Calculated properties

With GGA-PBEsol, we obtain for the (0001) surface of 4H-Ge (19.7 Å film, hydrogen-capped) a distance between the slab's top and bottom atomic planes, not counting H of 17.16 Å and a shortest distance between non-H atoms of 2.446 Å. Calculations on the (10-10) surface of 4H-SiC (10.7 Å film, hydrogen-capped) with GGA-PBE yield a distance between the slab's top and bottom atomic planes, not counting H of 9.795 Å and a shortest distance between non-H atoms of 1.883 Å. Calculations on the (110) surface of α-Sn (4.7 Å film, hydrogen-capped) with GGA-PBE yield a distance between the slab's top and bottom atomic planes, not counting H of 2.238 Å and a shortest distance between non-H atoms of 2.828 Å. With GGA-PBEsol, we obtain for the (110) surface of zincblende SiGe (5.9 Å film, hydrogen-capped) a distance between the slab's top and bottom atomic planes, not counting H of 3.877 Å and a shortest distance between non-H atoms of 2.390 Å. With LDA, we obtain for the (11-20) surface of SnSi2Ge3 (P3m1) (4.0 Å film, hydrogen-capped) a distance between the slab's top and bottom atomic planes, not counting H of 2.151 Å and a shortest distance between non-H atoms of 2.361 Å. Calculations on the (10-10) surface of SnSiGe2 (P63mc) (10.7 Å film, hydrogen-capped) with GGA-PBEsol yield a distance between the slab's top and bottom atomic planes, not counting H of 9.613 Å and a shortest distance between non-H atoms of 2.409 Å. With GGA-PBEsol, we obtain for the (100) surface of GeSi2 (C2/m) (11.7 Å film, hydrogen-capped) a distance between the slab's top and bottom atomic planes, not counting H of 9.679 Å and a shortest distance between non-H atoms of 2.345 Å. With GGA-PBEsol, we obtain for the (100) surface of SnGeSi (Ima2) (6.2 Å film, hydrogen-capped) a distance between the slab's top and bottom atomic planes, not counting H of 4.303 Å and a shortest distance between non-H atoms of 2.344 Å. With r²SCAN, we obtain for the (010) surface of SnSi3 (Fmm2) (14.5 Å film, hydrogen-capped) a distance between the slab's top and bottom atomic planes, not counting H of 13.14 Å and a shortest distance between non-H atoms of 2.359 Å. Calculations on the (11-20) surface of GeSi3 (R3m) (5.8 Å film, hydrogen-capped) with GGA-PBEsol yield a distance between the slab's top and bottom atomic planes, not counting H of 3.879 Å and a shortest distance between non-H atoms of 2.342 Å. With GGA-PBEsol, we obtain for the (001) surface of Si (20.4 Å film, hydrogen-capped) a distance between the slab's top and bottom atomic planes, not counting H of 18.95 Å and a shortest distance between non-H atoms of 2.338 Å. Calculations on the (010) surface of Ge5Si (Imm2) (18.0 Å film, hydrogen-capped) with GGA-PBEsol yield a distance between the slab's top and bottom atomic planes, not counting H of 15.87 Å and a shortest distance between non-H atoms of 2.394 Å. Calculations on the (11-20) surface of Sn3Ge2Si (P3m1) (4.3 Å film, hydrogen-capped) with GGA-PBEsol yield a distance between the slab's top and bottom atomic planes, not counting H of 2.398 Å and a shortest distance between non-H atoms of 2.391 Å. With GGA-PBEsol, we obtain for the (001) surface of Ge2Si3 (C2/m) (5.3 Å film, hydrogen-capped) a distance between the slab's top and bottom atomic planes, not counting H of 4.443 Å and a shortest distance between non-H atoms of 2.331 Å. Calculations on the (11-20) surface of Si2GeSn (R3m) (6.2 Å film, hydrogen-capped) with GGA-PBE yield a distance between the slab's top and bottom atomic planes, not counting H of 4.339 Å and a shortest distance between non-H atoms of 2.379 Å. With GGA-PBE, we obtain for the (11-20) surface of SnGe3 (P3m1) (6.3 Å film, hydrogen-capped) a distance between the slab's top and bottom atomic planes, not counting H of 4.314 Å and a shortest distance between non-H atoms of 2.483 Å. Calculations on the (100) surface of Ge4Si (C2/m) (17.4 Å film, hydrogen-capped) with GGA-PBE yield a distance between the slab's top and bottom atomic planes, not counting H of 16.24 Å and a shortest distance between non-H atoms of 2.367 Å. Calculations on the (10-11) surface of lonsdaleite (C) (P63/mmc) (8.7 Å film, hydrogen-capped) with GGA-PBE yield a distance between the slab's top and bottom atomic planes, not counting H of 8.621 Å and a shortest distance between non-H atoms of 1.529 Å. Calculations on the (11-20) surface of GeSi5 (P3m1) (3.9 Å film, hydrogen-capped) with GGA-PBE yield a distance between the slab's top and bottom atomic planes, not counting H of 1.960 Å and a shortest distance between non-H atoms of 2.351 Å. With r²SCAN, we obtain for the (100) surface of SnSi2 (I-4m2) (6.1 Å film, hydrogen-capped) a distance between the slab's top and bottom atomic planes, not counting H of 4.176 Å and a shortest distance between non-H atoms of 2.342 Å. Calculations on the (010) surface of SnGeSi4 (Imm2) (4.0 Å film, hydrogen-capped) with GGA-PBEsol yield a distance between the slab's top and bottom atomic planes, not counting H of 2.106 Å and a shortest distance between non-H atoms of 2.334 Å. Calculations on the (110) surface of zincblende SnGe (8.6 Å film, hydrogen-capped) with GGA-PBEsol yield a distance between the slab's top and bottom atomic planes, not counting H of 6.400 Å and a shortest distance between non-H atoms of 2.622 Å.